With DFT-r2SCAN, we obtain for an O atom (neighbours Ga at 1.87 Å (which has 4 O), Ga at 1.88 Å (4 O), Zn at 1.99 Å (4 O); 3.12 Å from the defect) at interstitial H (charge -1; as H on metal; nearest metals Ga at 1.5 Å, Zn at 2.7 Å, Ga at 2.8 Å, Ga at 3.0 Å and In at 3.0 Å) in low-density amorphous InGaZnO4 (5.24 g/cm³) (remark: not checked against measurements; a learned potential made the glass; usually not the lowest form at this charge; without the cell's charged background, about 0.2 eV higher per unit of positive charge; with the core hole its sign may differ) a ΔEB(O 1s, initial state) with respect to the pristine-film O average of 0.09 eV and a defect-induced initial-state shift in the O 1s binding energy of the same atom of 0.70 eV.